Simulation summary

The reaction Al* + 3 F* + 3 Sn(acac)2(g) → Al vacancy + Al(acac)3(g) + 3 SnF(acac)(g) at a top Al atom (originally bonded to 5 F) on α-AlF3, (11-20) surface (1.39 nm² cell) was studied in RPBE//r2SCAN+rVV10 (remark: r2SCAN+rVV10 missed its lab check on which materials etch), where its overall reaction energy per atom removed equals 0.33 eV.

Within RPBE//r2SCAN+rVV10, the etch reaction ZnCl2(s) + HNMe2(g) → ZnCl(NMe2)(g) + HCl(g) of bulk ZnCl2 (Pna21) (remark: only r2SCAN+rVV10 has a lab check's verdict) is found to have an overall reaction energy per atom removed of 1.71 eV.

Within rev-vdW-DF2//r2SCAN+rVV10, the etch reaction ScF3(s) + 3 H(Me2amd)(g) → Sc(Me2amd)3(g) + 3 HF(g) (Me2amd = N,N'-dimethylacetamidinate) of ScF3 (bulk) (Pm-3m) (remark: only r2SCAN+rVV10 has a lab check's verdict) is found to have an overall reaction energy per atom removed of 4.44 eV.

The reaction Zn* + 2 F* + 2 HCOOH(g) → Zn vacancy + Zn(HCOO)2(g) + 2 HF(g) at a top Zn atom (originally bonded to 4 F and 1 O) on fluorinated wurtzite ZnO(10-10), with 11.9 F per nm² (1.34 nm² cell) was studied in RPBE//r2SCAN+rVV10 (remark: r2SCAN+rVV10 missed its lab check on which materials etch; the surface is metastable, as it has a lower form), where its overall reaction energy per atom removed equals 1.24 eV.

Within r2SCAN+rVV10, the reaction Mg* + 2 F* + DME(g) → Mg vacancy + MgF2(DME)(g) (DME = 1,2-dimethoxyethane) at a top Mg atom (originally bonded to 5 F) on MgF2(110) (1.58 nm² cell) (remark: not checked against measurements) is found to have an overall reaction energy per atom removed of 4.39 eV.

Within rev-vdW-DF2//r2SCAN+rVV10, the etch reaction NiCl2(s) + CH3OH(g) → NiCl(OCH3)(g) + HCl(g) of bulk NiCl2 (R-3m) (remark: only r2SCAN+rVV10 has a lab check's verdict) is found to have an overall reaction energy per atom removed of 2.46 eV.

The reaction In* + 3 F* + SiBr4(g) → In vacancy + InF2Br(g) + SiFBr3(g) at a top In atom (originally bonded to 3 O and 3 F) on F-covered bixbyite In2O3(111) with 3.4 F atoms per nm² (1.78 nm² cell) was studied in HSE06-D3(BJ)//r2SCAN+rVV10 (remark: r2SCAN+rVV10 missed its lab check on which materials etch), where its overall reaction energy per atom removed equals 4.79 eV.

Within rev-vdW-DF2//r2SCAN+rVV10, the reaction Ga* + 3 F* + 3 HCl(g) → GaCl3(g) + 3 HF(g) at the added Ga atom (originally bonded to 6 F) on GaF3(01-12) with an extra GaF3 formula unit (2.01 nm² cell) (remark: r2SCAN+rVV10 missed its lab check on which materials etch) is found to have an overall reaction energy per atom removed of 1.05 eV.

The reaction Ga* + 3 F* + 2 CH3COOH(g) → Ga vacancy + GaF(CH3COO)2(g) + 2 HF(g) at a top Ga atom (originally bonded to 3 F and 2 O) on fluorinated β-Ga2O3(010), with 11.6 F per nm² (1.37 nm² cell) was studied in r2SCAN+rVV10 (remark: this method missed its lab check on which materials etch; the surface is metastable, as it has a lower form), where its overall reaction energy per atom removed equals 4.20 eV.

The reaction Hf* + 4 F* + PMe3(g) → Hf vacancy + HfF4(PMe3)(g) at a top Hf atom (originally bonded to 6 F) on HfF4(100) (1.52 nm² cell) was studied in HSE06-D3(BJ)//r2SCAN+rVV10 (remark: not checked against measurements), where its overall reaction energy per atom removed equals 2.25 eV.

Within HSE06-D3(BJ)//r2SCAN+rVV10, the reaction Hf* + 4 Cl* + Htfac(g) → Hf vacancy + HfCl3(tfac)(g) + HCl(g) (tfac = trifluoroacetylacetonate) at a top Hf atom (originally bonded to 4 O and 3 Cl) on Cl-covered monoclinic HfO2(-111), 9.2 Cl atoms/nm² (1.31 nm² cell) (remark: r2SCAN+rVV10 missed its lab check on which materials etch; includes the strain of a crowded layer; may include a rearrangement of the surface) is found to have an overall reaction energy per atom removed of 1.63 eV.

Within ωB97M-V//r2SCAN+rVV10, the reaction Zr* + 4 F* + 2 THF(g) → Zr vacancy + ZrF4(THF)2(g) at a top Zr atom (originally bonded to 6 F) on β-ZrF4(100) surface (1.54 nm² cell) (remark: not checked against measurements) is found to have an overall reaction energy per atom removed of 1.52 eV.

The etch reaction ZnF2(s) + 2 NH3(g) → ZnF2(NH3)2(g) of ZnF2 (bulk) (P42/mnm) was studied in RPBE//r2SCAN+rVV10 (remark: only r2SCAN+rVV10 has a lab check's verdict), where its overall reaction energy per atom removed equals 0.10 eV.

The reaction Li* + F* + SiCl4(g) → Li vacancy + LiCl(g) + SiFCl3(g) at a top Li atom (originally bonded to 5 F) on LiF(100) (1.18 nm² cell) was studied in ωB97M-V//r2SCAN+rVV10 (remark: r2SCAN+rVV10 missed its lab check on which materials etch), where its overall reaction energy per atom removed equals 3.17 eV.

The reaction Al* + 3 F* + HBr(g) → Al vacancy + AlF2Br(g) + HF(g) at a top Al atom (originally bonded to 3 O and 3 F) on F-terminated α-Al2O3(0001) (15.3 F/nm²) (1.37 nm² cell) was studied in RPBE//r2SCAN+rVV10 (remark: r2SCAN+rVV10 missed its lab check on which materials etch), where its overall reaction energy per atom removed equals 2.64 eV.

Within HSE06-D3(BJ)//r2SCAN+rVV10, the reaction La* + 3 F* + 2 Zn(C2H5)2(g) → La vacancy + LaF(C2H5)2(g) + 2 ZnF(C2H5)(g) at a top La atom (originally bonded to 9 F) on LaF3(0001) (1.33 nm² cell) (remark: r2SCAN+rVV10 missed its lab check on which materials etch) is found to have an overall reaction energy per atom removed of 8.80 eV.

Within rev-vdW-DF2//r2SCAN+rVV10, the reaction In* + 3 F* + 2 CO(g) → In vacancy + InF3(CO)2(g) at a top In atom (originally bonded to 6 F) on InF3(01-12) (1.17 nm² cell) (remark: not checked against measurements) is found to have an overall reaction energy per atom removed of 3.48 eV.

Within HSE06-D3(BJ)//r2SCAN+rVV10, the etch reaction ZrF4(s) + 3 HBr(g) → ZrFBr3(g) + 3 HF(g) of ZrF4 (bulk) (C2/c) (remark: only r2SCAN+rVV10 has a lab check's verdict) is found to have an overall reaction energy per atom removed of 2.62 eV.

The etch reaction SnF4(s) + HNMe2(g) → SnF3(NMe2)(g) + HF(g) of SnF4 (bulk) (I4/mmm) was studied in RPBE//r2SCAN+rVV10 (remark: only r2SCAN+rVV10 has a lab check's verdict), where its overall reaction energy per atom removed equals 0.69 eV.

The reaction Y* + 3 HCl(g) + NH3(g) → Y vacancy holding 3 H + YCl3(NH3)(g) at a top Y atom (originally bonded to 5 O) on bare bixbyite Y2O3(111) surface (1.94 nm² cell) was studied in ωB97M-V//r2SCAN+rVV10 (remark: not checked against measurements), where its overall reaction energy per atom removed equals -1.59 eV.

The reaction Al* + 3 F* + SiI4(g) → Al vacancy + AlF2I(g) + SiFI3(g) at a top Al atom (originally bonded to 4 F and 2 O) on AlOF in the amorphous phase (in a rebuilt form of the surface, 1.39 nm² cell) was studied in ωB97M-V//r2SCAN+rVV10 (remark: r2SCAN+rVV10 missed its lab check on which materials etch; one site of one small amorphous model), where its overall reaction energy per atom removed equals 5.14 eV.

The reaction Co* + 2 Cl* + 2 NH3(g) → Co vacancy + CoCl2(NH3)2(g) at a top Co atom (originally bonded to 5 Cl) on CoCl2(10-14) (1.49 nm² cell) was studied in rev-vdW-DF2//r2SCAN+rVV10 (remark: not checked against measurements; another spin state is close in energy), where its overall reaction energy per atom removed equals 0.08 eV.

The etch reaction CuCl2(s) + 2 PMe3(g) → CuCl2(PMe3)2(g) of bulk CuCl2 (C2/m) was studied in HSE06-D3(BJ)//r2SCAN+rVV10 (remark: only r2SCAN+rVV10 has a lab check's verdict), where its overall reaction energy per atom removed equals -0.88 eV.

Within RPBE//r2SCAN+rVV10, the reaction Zr* + 4 F* + CO(g) → Zr vacancy + ZrF4(CO)(g) at a top Zr atom (originally bonded to already come out onto the surface, 6.4 Å from its site, and has 6 F) on fluorinated (-111) surface of monoclinic ZrO2 with 18.0 F atoms per nm² (in a rebuilt form of the surface, 1.33 nm² cell) (remark: not checked against measurements; the surface has many rebuilt forms, and lower ones may exist; the surface is metastable, as it has a lower form) is found to have an overall reaction energy per atom removed of 0.80 eV.